First-principles data

Calculations on Nb incorporated on the Fe sublattice (site 2 of 2) in FeSi₂ (Cmce) (1 in every 16 substituted) with DFT-r2SCAN yield a lattice constant a of 9.882 Å, a lattice constant b of 7.773 Å, a lattice constant c of 7.798 Å, a mean distance from the doped site to its 8 nearest neighbours of 2.549 Å and a change in volume per atom of 2.136 %. Calculations on Ta incorporated on the Ca sublattice in K2NiF4-type Ca₂SiO₄ (1 in every 10 substituted) with DFT-HSE06 yield a lattice constant a of 3.549 Å, a lattice constant c of 11.73 Å, a mean distance from the doped site to its 9 nearest neighbours of 2.514 Å and a change in volume per atom of -0.094 %. Calculations on Pt incorporated on the Co sublattice (next to 4 Co, 4 Ru and 4 Ta) in Ta₂Ru₃Co₃ (P-4m2) (1 in every 12 substituted) with DFT-r2SCAN yield a lattice constant a of 3.779 Å, a lattice constant c of 7.467 Å, a mean distance from the doped site to its 12 nearest neighbours of 2.685 Å and a change in volume per atom of 1.199 %. Calculations on GaGeTe (C2/m) with rev-vdW-DF2 yield a lattice constant a of 7.092 Å, a lattice constant b of 4.105 Å, a lattice constant c of 11.87 Å, a density of 5.292 g/cm³, a mean distance to the nearest neighbour of 2.532 Å and a mean distance from Te to its 3 nearest neighbours of 2.690 Å. Experimentally, GaGeTe (rhombohedral, R-3m) has a density of 5.46 g/cm³ (calculated from lattice parameters, X-ray). Calculations on Au incorporated on the Ru sublattice in L12 NbRu₃ (Pm-3m) (1 in every 24 substituted) with DFT-r2SCAN yield a lattice constant a of 3.879 Å, a mean distance from the doped site to its 12 nearest neighbours of 2.786 Å and a change in volume per atom of 0.584 %. With DFT-r2SCAN, we obtain for FePt₆Pd (P4/mmm) a lattice constant a of 3.919 Å and a lattice constant c of 7.782 Å. Calculations on I substituting for Cl in Ac2NOCl (P3m1) (1 in 9) with DFT-HSE06 yield a lattice constant a of 4.221 Å, a lattice constant c of 7.707 Å, a mean distance from the doped site to its 18 nearest neighbours of 3.810 Å and a change in volume per atom of 1.850 %. Calculations on Te incorporated on the Cu sublattice (site 2 of 2) in Cu₃PSe₄ (Pmn2₁) (1 in every 12 substituted) with DFT-r2SCAN yield a lattice constant a of 7.738 Å, a lattice constant b of 6.756 Å, a lattice constant c of 6.468 Å and a change in volume per atom of 3.607 %.